Calculated properties

- LaSb₃Se₆ [#11]: r2SCAN+rVV10 formation energy from the elements -0.8 eV/atom
- MgGa₂Si(BO₃)₄ [#148]: r2SCAN formation energy from the elements -2.5 eV/atom
- Ba18Y11Mo6SbO54 [P-1]: r2SCAN formation energy from the elements -3.1 eV/atom
- TiMoTe [#129]: rev-vdW-DF2 formation energy from the elements -0.4 eV/atom
- Ga₃AsP₂ [#36]: HSE06+D3 formation energy from the elements -0.5 eV/atom
- Mn₂FeRu₅ [#123]: r2SCAN formation energy from the elements 0.0 eV/atom
- K2PbSi3O9 [P63/m]: r2SCAN formation energy from the elements -2.5 eV/atom
- TaAsO₄ [#9]: r2SCAN formation energy from the elements -2.3 eV/atom